Computed values

harmonic transition-state theory on r2SCAN+rVV10//rev-vdW-DF2 gives the decomposition of surface-bound CCHCHCHC(C)CHC to surface-bound CCHC(C)CHCHCC and H on Ru(0001) with 3.9 coadsorbed O atoms per nm² (1.02 nm² surface supercell) (remark: the same calculation in rev-vdW-DF2 missed its lab check on clean surfaces' barriers) a log10 of the forward rate constant in s⁻¹ at 200 °C of -3.1, a log10 of the forward rate constant in s⁻¹ at 300 °C of -0.2 and a log10 of the forward rate constant in s⁻¹ at 400 °C of 1.9.
harmonic transition-state theory on RPBE//rev-vdW-DF2 predicts that B–Br bond scission of BBr* to B* + Br* over Mo(110) has a log10 of the forward rate constant in s⁻¹ at 200 °C of 10.2, a log10 of the forward rate constant in s⁻¹ at 300 °C of 10.5, a log10 of the forward rate constant in s⁻¹ at 400 °C of 10.8 and a lg(k_rev/s⁻¹) at 300 °C, site-normalised, unit coverages of 4.5.
harmonic transition-state theory on rev-vdW-DF2 predicts that RhCl(CO)2* → Rh(CO)2* + Cl* on Rh(111) precovered with 6.0 CH3/nm² (1.01 nm² surface supercell) (remark: this method missed its lab check on clean surfaces' barriers; the layer rearranges into a higher form than its reference, and a lower one may exist; the search may have missed a lower arrangement of the layer; may be too fast, as any rise to the separated fragments isn't counted) has a log10 of the forward rate constant in s⁻¹ at 200 °C of 7.8, a log10 of the forward rate constant in s⁻¹ at 300 °C of 8.8, a log10 of the forward rate constant in s⁻¹ at 400 °C of 9.4 and a log10 of the reactive uptake coefficient at 300 °C, excluding site blocking by the layer of 0.0.
harmonic transition-state theory on r2SCAN+rVV10//rev-vdW-DF2 gives SiN(CH3)2* → N(CH3)2* + Si* on the Ni/Si-terminated NiSi(111) surface (remark: the same calculation in rev-vdW-DF2 missed its lab check on barriers) a log10 of the forward rate constant in s⁻¹ at 200 °C of 8.2, a log10 of the forward rate constant in s⁻¹ at 300 °C of 9.1, a log10 of the forward rate constant in s⁻¹ at 400 °C of 9.8 and a lg(k_rev/s⁻¹) at 300 °C, site-normalised, unit coverages of 5.0.
harmonic transition-state theory on rev-vdW-DF2 gives Si2H6_ads + Cl_ads → SiH3SiH2_ads + HCl_ads over MnP-type RhSi(011) with Si termination (cell axes b < a < c) (remark: this method missed its lab check on barriers; a lower minimum lies just before the saddle; further bonds break past the saddle) a log10 of the forward rate constant in site⁻¹ s⁻¹ at 200 °C and unit coverages of 2.5, a log10 of the forward rate constant in site⁻¹ s⁻¹ at 300 °C and unit coverages of 4.3 and a log10 of the forward rate constant in site⁻¹ s⁻¹ at 400 °C and unit coverages of 5.6.
harmonic transition-state theory on r2SCAN+rVV10//rev-vdW-DF2 gives the surface reaction CH3CH_ads → CH2CH_ads + H_ads on CoSi2(110), Co/Si termination (remark: the same calculation in rev-vdW-DF2 missed its lab check on barriers) a log10 of the forward rate constant in s⁻¹ at 200 °C of 9.0, a log10 of the forward rate constant in s⁻¹ at 300 °C of 9.6, a log10 of the forward rate constant in s⁻¹ at 400 °C of 10.0 and a lg(k_rev/s⁻¹) at 300 °C, site-normalised, unit coverages of 10.4.
harmonic transition-state theory on rev-vdW-DF2 predicts that the reaction SiH2F2* → SiH2F* + F* on Si-terminated tetragonal MoSi2(112) (remark: this method missed its lab check on barriers) has a log10 of the forward rate constant in s⁻¹ at 200 °C of 3.8, a log10 of the forward rate constant in s⁻¹ at 300 °C of 5.2, a log10 of the forward rate constant in s⁻¹ at 400 °C of 6.1, a lg(k_rev/s⁻¹) at 300 °C, site-normalised, unit coverages of -2.0 and a log10 of the reactive sticking probability at 300 °C of -8.0.
harmonic transition-state theory on RPBE//rev-vdW-DF2 gives the reaction Pt(CH3)3(Cp)* → Pt(CH3)3* + (Cp)* on Si-terminated PtSi(011) (axes b < a < c) (remark: the path may rise further; only an estimate, as no saddle converged; the reactant is unbound in this method, so this means little) a log10 of the forward rate constant in s⁻¹ at 200 °C of 6.2, a log10 of the forward rate constant in s⁻¹ at 300 °C of 7.4 and a log10 of the forward rate constant in s⁻¹ at 400 °C of 8.3.
harmonic transition-state theory on RPBE//rev-vdW-DF2 gives CNH2* → CNH* + H* on Cu(111) a log10 of the forward rate constant in s⁻¹ at 200 °C of -2.2, a log10 of the forward rate constant in s⁻¹ at 300 °C of 0.5, a log10 of the forward rate constant in s⁻¹ at 400 °C of 2.4 and a lg(k_rev/s⁻¹) at 300 °C, site-normalised, unit coverages of -1.1.
harmonic transition-state theory on r2SCAN+rVV10//rev-vdW-DF2 predicts that the reaction Al(dmap)I2* → Al(dmap)I* + I* on Al/Ni-terminated NiAl(110) (dmap: 1-dimethylamino-2-propoxide) (remark: the same calculation in rev-vdW-DF2 missed its lab check on barriers; a bond is so stretched that an adsorbate may be little more than its pieces; the barrier may be far too high, as the path may not begin at the reactant's lowest pose; the path may not begin at the reactant's pose; no saddle was found on the path) has a log10 of the forward rate constant in s⁻¹ at 200 °C of 3.9, a log10 of the forward rate constant in s⁻¹ at 300 °C of 5.6 and a log10 of the forward rate constant in s⁻¹ at 400 °C of 6.8.
harmonic transition-state theory on RPBE//rev-vdW-DF2 gives dissociation of adsorbed SiBr2Cl into SiBrCl* and Br* on Si-terminated TaSi2(10-12) a log10 of the forward rate constant in s⁻¹ at 200 °C of 10.7, a log10 of the forward rate constant in s⁻¹ at 300 °C of 11.0, a log10 of the forward rate constant in s⁻¹ at 400 °C of 11.3 and a lg(k_rev/s⁻¹) at 300 °C, site-normalised, unit coverages of 8.2.
harmonic transition-state theory on RPBE//rev-vdW-DF2 gives the Langmuir–Hinshelwood reaction between Al(N(CH3)2)2* and TiF4* giving Al(N(CH3)2)2F* and TiF3* on an Al-terminated γ-TiAl(110) slab a log10 of the forward rate constant in site⁻¹ s⁻¹ at 200 °C and unit coverages of 6.5, a log10 of the forward rate constant in site⁻¹ s⁻¹ at 300 °C and unit coverages of 7.6 and a log10 of the forward rate constant in site⁻¹ s⁻¹ at 400 °C and unit coverages of 8.4.